| Compound | System | Theory | Result |
|---|---|---|---|
| gas-phase oxidative addition of Si2H6 to the N,N'-dimethylacetamidinate complex Ir(Me-amd)(CO), forming Ir(Me-amd)(SiH3)2(CO) | Me-amd: N,N'-dimethylacetamidinate | ωB97X-D3(BJ) | Hirshfeld atomic charge on iridium in reactant 1 0.06 e; d(Si–Si) of the reacting bond in the second reactant 2.33 angstrom; Si–Si Mayer BO (reacting bond of reactant 2) 0.95; Hirshfeld charge of the reacting Si atom in the second reactant 0.2 e |
| the gas-phase oxygen transfer Ir(Me-amd)(CO)2 + N2O → IrO(Me-amd)(CO)2 + N2 | Me-amd: N,N'-dimethylacetamidinate | ωB97X-D3(BJ) | Hirshfeld atomic charge on iridium in reactant 1 0.06 e; separation between the N and O atoms of the second reactant's reacting bond 1.18 angstrom; Mayer bond order of the reacting N-O bond in the second reactant 1.74; Hirshfeld charge of the reacting N atom in the second reactant 0.22 e |